Task: estimate the PBEsol+D3(BJ) result for SbSe2 (C2/m, #12) (remark: doubtful).
Answer: mean electron mass 0.21 m_e

Task: estimate the rev-vdW-DF2 result for Hg3Ru2Y (P6/mmm, #191) (lattice parameters set to YRu2Zn3 values).
Answer: density of states within about 0.2 eV of the Fermi level 1.079 states/eV per atom, spin polarisation near the Fermi level 3.08 % and largest spin moment on one atom 0.305 μB

Task: estimate the GAM result for FePSe (P2_1/c, #14).
Answer: computed smallest direct gap 0.585 eV

Task: estimate the GGA-PBEsol result for Lu4NO3 (Pm-3m, #221) (lattice parameters set to Sc4NO3 values).
Answer: density of states within about 0.2 eV of the Fermi level 0.231 states/eV per atom, shear modulus (Hill average) 166.1 GPa, Young's modulus (Hill average) 428.7 GPa, elastic constant C11 786.1 GPa, elastic constant C12 119.0 GPa and elastic constant C44 99.89 GPa

Q: What does r²SCAN give for In4SbAs3Ge4S4 (R3m, #160) (lattice parameters set to In4SbAs3Sn4S4 values)?
A: The density of states within about 0.4 eV of the Fermi level is 0.085 states/eV per atom.

Q: What does HSE give for AgRhP2O8 (C2/m, #12) ((001)-plane biaxial strain: +3%)?
A: The net moment is 0.00 μB/atom.

Q: What does GGA-PBEsol give for GaSnBi2 (Fm-3m) (remark: without LO-TO splitting)?
A: The top optical phonon is 90 cm-1.

Q: What does vdW-DF-cx give for Pd7Pt3Fe2 (C2/m, #12) ([010]–[100] shear strain: +5.4%)?
A: The density of states within about 0.4 eV of the Fermi level is 1.034 states/eV per atom, the spin polarisation near the Fermi level is -22.01 % and the largest spin moment on one atom is 3.212 μB.